DFT results

Co2PdPtNi8 [C2/m] / rVV10 (remark: doubtful: it includes the strain energy of another functional's geometry) / ΔH_mix relative to CoPdNi4 (Cmmm) and CoPtNi4 (Cmmm): -1.999 meV atom⁻¹